Computed values

The (11-20) surface of radium oxide RaO (P6_3/mmc) (thickness t = 11.6 Å) was studied in r2SCAN, where its electron affinity χ equals 0.70 eV.
ordered Cs0.5Rb0.5Hg (P-1) was studied in PET-MAD-S 1.6 (machine-learned potential), where its G_VRH equals 5.08 GPa, its VRH Young's modulus equals 12.82 GPa, its highest phonon frequency at q = 0 for the cell used in the calculation equals 74.79 cm⁻¹, its ν_H equals 0.262, its polycrystalline longitudinal sound velocity equals 1.636 km/s and its S-wave velocity of the polycrystalline material equals 0.929 km/s.
Within HSE06, a Sn substitutional on Si (SnSi) (site 1 of 2) in ordered Ge0.6Si0.4 (I-4m2) (1 out of 20) (remark: doubtful: it includes the strain energy of another functional's geometry) is found to have a substitutional energy of 0.29 eV.
Within rSCAN, a neutral Sc-site vacancy (VSc) in scandium aluminum nitride ScAl5N6 (P-4m2) (48-atom supercell) is found to have a total spin moment m_s of the cell of 1 Bohr magnetons and a highest spin magnetic moment among all atomic sites of 0.172 Bohr magnetons.